{"formula": "Zr6C3O2", "sg": "C2/m", "case": "neutral C monovacancy (site 1 of 2), 33-atom host supercell, chemical potentials taken from the elemental phases", "xc": "PBEsol", "formation enthalpy [eV]": 2.8}
{"formula": "Sr4RhAg2", "sg": "C2/m", "case": "(110) surface, 4.4-Å-thick slab", "xc": "MACE-MPA-0 (machine-learned potential)", "surface energy γ [J/m2]": 0.5}
{"formula": "IrB3", "sg": "P63/mmc", "case": "neutral B vacancy (6-fold site), 32-atom cell, Ir-rich", "xc": "r2SCAN+D3(BJ)+SOC", "formation enthalpy [eV]": 0.7}
{"formula": "Sc4PtAu2Zn", "sg": "R-3m", "case": "(11-20) surface, 4.7-Å-thick slab", "xc": "r2SCAN", "density of states N(E) averaged over approximately EF ± 0.2 eV [states/eV per atom]": 0.906}